DFT results

We ran GW (G0W0 from PBE) on InAlN₂ (R3m) and found that its computed band-gap energy is 1.7 eV. When Al0.5In0.5N (alloy, wurtzite, P63mc) is measured, the optical gap is 2.56 eV (film, sputtered on sapphire, degenerate n-type 10^20-10^21 cm-3, Burstein-Moss shifted).
We ran HISS on Pb₂TiNbO₆ (P4/mmm) (+2% (001) biaxial strain, out-of-plane dimension fixed) and found that its near-Fermi-level density of states (DOS, window half-width ≈ 0.2 eV) is 0.212 states/eV per atom, its strain energy is 14.63 meV atom⁻¹ and its mean in-plane stress (negative in compression) is 8.878 GPa.
When methane (I4̄3m) (pressurized to 1.5 GPa) is calculated with SCC-DFTB+LJ (tight binding), the computed band-gap energy is 17.4 eV.
We ran DFT (PBEsol) on CuIn₄P₄Se (R3m) (remark: without LO-TO splitting) and found that its maximum zone-center phonon frequency (no LO-TO splitting) is 323 cm⁻¹.
When HfSe₂IBr (C2) is calculated with DFT-LDA (remark: doubtful: it includes the strain energy of another functional's geometry), the E_form is -1.2 eV/atom.
We ran r2SCAN meta-GGA on AgCuMgSiTe4 (I-4) and found that its average electron effective mass is 0.15 m_e.
We ran rVV10 on HfZr₄Se₁₀ (P3̄m1) and found that its E_form is -1.3 eV/atom.
When YHfCu (P4/nmm) is calculated with r2SCAN meta-GGA, the volume is 22 Å^3/atom.
When antifluorite Rh₂As is calculated with r2SCAN meta-GGA, the near-Fermi-level density of states (DOS, window half-width ≈ 0.2 eV) is 0.344 states/eV per atom, the avg. Fermi velocity vF is 8.140 10⁵ m/s, the polarization-averaged intraband plasma energy is 6.300 eV and the orientationally averaged ρλ figure of merit is 10.37 10⁻¹⁶ Ω m².
When In₃GaP₂As₂ (Amm2) (+3.38% shear, axes [100] and [010]) is calculated with DFT-LDA (remark: doubtful: the gap is so narrow that the bands may be crossed or inverted), the computed minimum direct energy gap is 0.029 eV.
We ran CAM-B3LYP+SOC on Cd₂GeSe₄ (I4̄2m) and found that its computed band-gap energy is 4.6 eV.
When Nb₃Ti₂Mo (Amm2) is calculated with HSE06 hybrid DFT, the near-Fermi-level density of states (DOS, window half-width ≈ 0.2 eV) is 1.034 states/eV per atom.
We ran HSE06 hybrid DFT on BaRh₂Cu (R3̄m) (remark: without LO-TO splitting) and found that its maximum zone-center phonon frequency (no LO-TO splitting) is 227 cm⁻¹.
We ran DFT (PBEsol) on CoTe₅ (P2/m) and found that its near-Fermi-level density of states (DOS, window half-width ≈ 0.4 eV) is 0.647 states/eV per atom and its highest zone-center phonon frequency of the computed cell is 244.2 cm⁻¹.
We ran r²SCAN+D3(BJ) on Sc₂Si (P3̄m1) and found that its lowest optical phonon frequency at Γ (imaginary shown as negative) is 182.3 cm⁻¹.
When Ca₂MgGa₃ (R3̄m) is calculated with r2SCAN meta-GGA, the product of resistivity and electron mean free path along the c direction is 16.40 10⁻¹⁶ Ω m².
When Rb4CsH5 (R-3m) is calculated with r²SCAN+D4, the average electron effective mass is 0.54 m_e.
We ran LAK on TaW₂Ru (F4̄3m) and found that its E_form is -0.1 eV/atom.
We ran r²SCANh on In₃Al₃As₂Sb₄ (P3m1) and found that its computed minimum direct energy gap is 0.369 eV.
We ran r²SCAN+SOC on LaPdSi (I41md) (+1.5% uniaxial strain along [110]) and found that its volume is 23 Å^3/atom.
We ran r²SCAN+rVV10 on Cs₂KZrOCl₅ (I4mm) (remark: doubtful) and found that its average electron effective mass is 1.84 m_e.
We ran SevenNet-0 (machine-learned potential) on Pt₂PdAl (P4/mbm) (remark: doubtful: it relaxed to a cell whose proportions differ from the given one's by over 8%) and found that its volume is 15 Å^3/atom.
We ran DFT-LDA on RhPt3 (P4/mmm) and found that its volume is 14 Å^3/atom.
We ran SCAN on B₂CTe (I4̄2d) (remark: doubtful: it includes the strain energy of another functional's geometry) and found that its E_form is 0.4 eV/atom.
When CsLiMgS2 (I-4m2) is calculated with MACE-MPA-0+D3(BJ) (machine-learned potential), the G_VRH is 19.30 GPa, the isotropic Young's modulus in the Voigt–Reuss–Hill (VRH) scheme is 46.12 GPa, the elastic stiffness constant C11 is 61.62 GPa, the elastic stiffness constant C12 is 4.06 GPa, the elastic stiffness constant C13 is 14.39 GPa and the elastic stiffness constant C33 is 39.23 GPa.
We ran HSE06 hybrid DFT on ScZrP (P4/nmm) and found that its near-Fermi-level density of states (DOS, window half-width ≈ 0.2 eV) is 0.692 states/eV per atom.
When Rb₃YCl₆ (R3̄) is calculated with HSE06 hybrid DFT, the volume is 36 Å^3/atom.
We ran mBEEF on Rb₂TlNO₄ (Imm2) and found that its average electron effective mass is 0.93 m_e.
We ran r2SCAN meta-GGA on Ba4SeS2Te (Pmmm) (remark: doubtful) and found that its average electron effective mass is 0.41 m_e.
When Sr2ZrMnO6 (Fm-3m) is calculated with r2SCAN meta-GGA (remark: not the ground state), the volume is 12 Å^3/atom.
When HfTiNi₂Ge₄ (P4mm) (pressurized to 10 GPa) is calculated with DFT-LDA, the computed band-gap energy is 0.0 eV.
When V2WB6 (R-3m) is calculated with r2SCAN meta-GGA (remark: without LO-TO splitting), the maximum zone-center phonon frequency (no LO-TO splitting) is 919 cm⁻¹.